DFT results

HSE06 hybrid DFT run on BaZnGa(112̄0) surface [P6₃/mmc], 4.4 Å thin film finished: near-Fermi-level density of states (DOS, window half-width ≈ 0.2 eV) = 1.038 states/eV per atom
rev-vdW-DF2 run on Mg₂RhGa [P6₃/mmc] finished: near-Fermi-level density of states (DOS, window half-width ≈ 0.4 eV) = 0.504 states/eV per atom